{"formula": "aqueous oxidation of the Si-H bond of Si(OSiH3)2(SiH3)-H (a cluster model of silicon's native oxide) by H2SO5", "case": "3 extra explicit H2O, preassociated etchant at 1 mol/L, multistep oxidation", "xc": "PBE0-D3(BJ)/SMD//B3LYP-D4", "remark": "this method missed its lab check; a structure keeps a stray imaginary mode", "Gibbs energy of the intermediate relative to the separated reactants (adduct, 25 °C) [kJ/mol]": 62.5}